DFT results

At the PBEsol level, FeCo2Pt4Ni (space group P2/m) (ε_biax = +1% in the (100) plane, all other strains zero) shows a density of states within about 0.2 eV of the Fermi level of 1.160 states/eV per atom, a spin polarisation near the Fermi level of -59.31 %, a largest spin moment on one atom of 2.911 μB, an energy relative to the unstrained cell of 4.530 meV/atom and a mean in-plane stress, positive in tension of 5.456 GPa.